Computed values

According to r²SCAN+rVV10, Si$_{2}$O$_{3}$Te in P2$_{1}$, monoclinic has a density of 3.50 g/cc, a ΔE vs. competing phases of 152 meV per atom and a cohesive energy E$_{c}$ of 5.61 eV/atom.
At the optB86b-vdW level, AlGeS$_{3}$ in R-3, rhombohedral shows a density of 3.27 g/cc and a ΔE vs. competing phases of 44 meV per atom.
At the revTPSS level, Pd$_{3}$Au$_{3}$Zn$_{2}$Ga$_{2}$Al$_{2}$ in P-3m1, trigonal shows a density of 11.50 g/cc and an electronic density of states at the Fermi level N(E$_{F}$) of 0.25 per eV per atom.
At the r2SCAN level, Os3Ir in P63/mmc shows a density of 22.56 g/cc, a ΔE vs. competing phases of -3 meV per atom, a cohesive energy E$_{c}$ of 7.88 eV/atom and an electronic density of states at the Fermi level N(E$_{F}$) of 0.60 per eV per atom.
At the r2SCAN level, Hg5Ir3Te6 in Cmcm shows a density of 10.14 g/cc, a ΔE vs. competing phases of 70 meV per atom, a cohesive energy E$_{c}$ of 2.82 eV/atom and an electronic density of states at the Fermi level N(E$_{F}$) of 0.32 per eV per atom.
According to r²SCANh, Sr2SnGe3(PO4)6 in Cm has a density of 4.09 g/cc and a ΔE vs. competing phases of 13 meV per atom.
At the r²SCAN+rVV10 level, the sodium indium telluride NaInTe$_{2}$ in R-3m, rhombohedral shows a density of 5.49 g/cc and a cohesive energy E$_{c}$ of 2.89 eV/atom.
According to r2SCAN, intermetallic TiV$_{4}$WAg$_{2}$ in P4/nmm, tetragonal has a density of 8.95 g/cc, a ΔE vs. competing phases of 21 meV per atom, a cohesive energy E$_{c}$ of 4.65 eV/atom and an electronic density of states at the Fermi level N(E$_{F}$) of 0.94 per eV per atom.
At the r2SCAN level, ZrSiS$_{4}$ in C2/m, monoclinic shows a density of 2.82 g/cc, a ΔE vs. competing phases of 60 meV per atom and a cohesive energy E$_{c}$ of 4.90 eV/atom.
According to r2SCAN, YFeGe2 in P21/m has a density of 6.59 g/cc, a ΔE vs. competing phases of 81 meV per atom, a cohesive energy E$_{c}$ of 4.61 eV/atom and an electronic density of states at the Fermi level N(E$_{F}$) of 0.49 per eV per atom.
According to r²SCAN+rVV10, ordered In$_{0.5}$Al$_{0.5}$Se in C2/c, monoclinic has a density of 4.47 g/cc, a ΔE vs. competing phases of 76 meV per atom and a cohesive energy E$_{c}$ of 3.71 eV/atom.
According to r2SCAN, CsGaS$_{2}$-mC64 has a density of 3.87 g/cc, a ΔE vs. competing phases of -56 meV per atom and a cohesive energy E$_{c}$ of 3.62 eV/atom.
At the r2SCAN level, ScAlGeO$_{5}$ in Pbam, orthorhombic shows a density of 4.71 g/cc, a ΔE vs. competing phases of 32 meV per atom and a cohesive energy E$_{c}$ of 6.12 eV/atom.
At the r²SCAN+rVV10 level, α-MoO$_{3}$ shows a density of 4.83 g/cc, a ΔE vs. competing phases of 24 meV per atom and a cohesive energy E$_{c}$ of 5.71 eV/atom. Experimentally, it has a density of 4.709 g/cm³ (molybdite, X-ray density) and a cohesive energy of 2136 kJ/mol (orthorhombic, atomization energy at 0 K).
According to r2SCAN, CaAl$_{2}$Te$_{3}$S in R3m, rhombohedral has a density of 3.85 g/cc and a cohesive energy E$_{c}$ of 3.79 eV/atom.
According to r²SCAN+rVV10, the copper aluminum vanadium nitride CuAl$_{2}$VN$_{4}$ in I-42m, tetragonal has a density of 4.39 g/cc and a cohesive energy E$_{c}$ of 5.53 eV/atom.